At the r2SCAN level, MoZrHf2 (space group P4/mmm) shows an unscreened Drude ħω_p of 5.35 eV, a minimum principal-axis bare plasma energy ħω_p,min of 4.06 eV, a lowest bulk plasmon energy of 13.29 eV, a quasi-static Q_LSPR (−ε1/ε2) at 633 nm of 0.21, an absorptance averaged over the solar spectrum in the opaque limit of 39 % and a luminous transmittance T_lum for a 10 nm thin film of 31 %. At the r2SCAN+rVV10 level, Pt3IrBa8 (space group R-3m) shows an unscreened Drude ħω_p of 2.54 eV, a minimum principal-axis bare plasma energy ħω_p,min of 2.41 eV, a lowest bulk plasmon energy of 6.20 eV, an absorptance averaged over the solar spectrum in the opaque limit of 59 %, a luminous transmittance T_lum for a 10 nm thin film of 49 % and a width of the photon-energy range with hyperbolic dispersion of 0.00 eV.